DFT results

The recoil ejection of SiHF from the surface of hydrogen-terminated Si₀.₅Ge₀.₅ (100)-(2×1) with singly capped dimer atoms, modified by adding 3.3 × 10¹⁴ cm⁻² of HF (T = 0 K, supercell area 1.22 nm², one trajectory following a 5.479 eV outward normal recoil of the whole SiHF species, with its Si atom 3.13 Å deeper than the topmost atom and 2 Si–Ge bonds to the surface) was studied in r2SCAN molecular dynamics, where its SiHF restoring force (t = 11.8 fs) equals 2.81 eV/Å, its SiHF restoring force (t = 23.8 fs) equals 3.20 eV/Å, its SiHF restoring force (t = 40.3 fs) equals 2.82 eV/Å, its SiHF restoring force (t = 65.8 fs) equals 1.10 eV/Å, its SiHF restoring force (t = 106.3 fs) equals 0.07 eV/Å and its SiHF restoring force (t = 154.28 fs) equals 0.20 eV/Å.